sodium orthostannate(011) slab (P$\bar{1}$), terminated by Na over NaO
functional: r²SCAN
calculated gap at face: 2.75 eV

BaMoO4 (I41/amd), (100) surface, ending in O over BaMoO2
functional: r²SCAN
calculated gap at face: 4.09 eV

Cs2HfI6 (Fm-3m), (331) surface, ending in 2 I (out of CsI3) over CsI (out of CsI3) and Hf
functional: r²SCAN+rVV10
calculated gap at face: 2.41 eV

CaMgOS (Pca21), (120) surface, ending in CaS over MgO
functional: r²SCAN
calculated gap at face: 3.45 eV

zinc-blende ZnSe(110) slab (F$\bar{4}$3m), terminated by ZnSe over ZnSe
functional: r²SCAN
calculated gap at face: 1.86 eV

K3Zr(SO4)F5·H2O (P21/c), (021) surface, ending in H (out of K2FH) over O (out of OF), K, H, F (out of OF), OF, KOF, OF, K2F (out of K2FH) and S
functional: r²SCAN
calculated gap at face: 5.61 eV

Ga$_2$CuAgO$_4$(11$\bar{2}$0) slab (P$\bar{6}$m2), terminated by Ga2CuAgO4 over Ga2CuAgO4
functional: r²SCAN
calculated gap at face: 0.60 eV

AlZn$_2$AgS$_4$(101) slab (I$\bar{4}$2m), terminated by half a plane of Ag over S
functional: r²SCAN
calculated gap at face: 2.23 eV

MgSi$_2$B$_{12}$(100) slab (Pnma), terminated by Mg over 2 Si
functional: r²SCAN
calculated gap at face: 0.35 eV

1:2 ordered perovskite barium magnesium tantalate(0001) slab, terminated by half a plane of Mg over Ba
functional: r²SCAN
calculated gap at face: 3.14 eV

TlHgAsS3 (Cmce), (111) surface, ending in S (out of TlS) over Hg, S, As (out of AsS), S (out of AsS), As (out of AsS), S, Hg, S (out of AsS), Tl, Tl (out of TlS) and S
functional: r²SCAN+rVV10
calculated gap at face: 1.52 eV

TlPbI3 (Cmcm), (010) surface, ending in half a plane of Tl over 2 I
functional: r²SCAN+rVV10
calculated gap at face: 2.44 eV

krieselite (Al$_2$GeO$_4$F$_2$), (010) slab, terminated by F over AlO
functional: r²SCAN
calculated gap at face: 5.01 eV

BaCoN3 (C2/m), (001) surface, ending in N over N and Ba
functional: r²SCAN
calculated gap at face: 0.53 eV

InNiLa$_3$S$_7$(10$\bar{1}$0) slab (P6$_3$), terminated by half a plane of Ni over S
functional: r²SCAN
calculated gap at face: 1.00 eV

ilmenite-type magnesium metagermanate(01$\bar{1}$2) slab, terminated by O over O and Mg
functional: r²SCAN
calculated gap at face: 3.89 eV

NaKGeO$_3$(100) slab (Pna2$_1$), terminated by Na (out of KNaGeO) over O, KGeO (out of KNaGeO), O, O and KNaGeO
functional: r²SCAN
calculated gap at face: 3.28 eV

V$_2$YLaO$_8$(100) slab (I$\bar{4}$m2), terminated by 2 O over LaYV$_2$O$_4$
functional: r²SCAN
calculated gap at face: 3.00 eV

Eu$_3$As$_2$S$_8$(01$\bar{1}$2) slab (R$\bar{3}$c), terminated by 2 S over Eu
functional: r²SCAN+rVV10
calculated gap at face: 0.16 eV

La3Au3Sb4 (I-43d), (110) surface, ending in half a plane of Sb over LaAu
functional: r²SCAN+rVV10
calculated gap at face: 0.35 eV

Mn$_2$CaAs$_2$(11$\bar{2}$1) slab (P$\bar{3}$m1), terminated by Mn over As
functional: r²SCAN
calculated gap at face: 0.39 eV

barium phosphide(110) slab (I$\bar{4}$2d), terminated by half a plane of Ba over Ba$_2$P$_2$, P, Ba, 2 P, Ba, P, Ba$_2$P$_2$, 6 Ba and Ba$_2$P$_2$
functional: r²SCAN+rVV10
calculated gap at face: 0.35 eV

NbCu$_3$Te$_3$Se(11$\bar{2}$0) slab (R3m), terminated by half a plane of Cu$_2$Te$_2$ over CuNbTeSe
functional: r²SCAN+rVV10
calculated gap at face: 1.02 eV

BaCa$_6$O$_{17}$P$_4$(11$\bar{2}$6) slab (R$\bar{3}$m), terminated by half a plane of O over Ca, O, half a plane of O and O
functional: r²SCAN
calculated gap at face: 4.44 eV

MnCu$_2$GeS$_4$(120) slab (Pmn2$_1$), terminated by CuS over MnS and S
functional: r²SCAN
calculated gap at face: 1.14 eV

CaBa$_2$Si$_2$O$_6$(01$\bar{1}$5) slab (R$\bar{3}$m), terminated by BaO over SiO$_2$
functional: r²SCAN
calculated gap at face: 0.00 eV

cesium 5-azidotetrazolate(001) slab (P2$_1$2$_1$2$_1$), terminated by N over N
functional: r²SCAN
calculated gap at face: 3.65 eV

LaSiP$_3$(001) slab (P2$_1$/c), terminated by P over Si
functional: r²SCAN
calculated gap at face: 0.96 eV

AlInMgF$_6$(11$\bar{2}$0) slab (P312), terminated by F over F and F
functional: r²SCAN
calculated gap at face: 4.22 eV

V2O5 (C2/m), (311) surface, ending in O over V and O
functional: r²SCAN
calculated gap at face: 2.04 eV

α-quartz SiO2 (P3221), (01-11) surface, ending in O over Si
functional: r²SCAN
calculated gap at face: 6.23 eV

Sr$_2$BN$_2$I(10$\bar{1}$) slab (P2$_1$/m), terminated by 2 I over Sr
functional: r²SCAN
calculated gap at face: 2.23 eV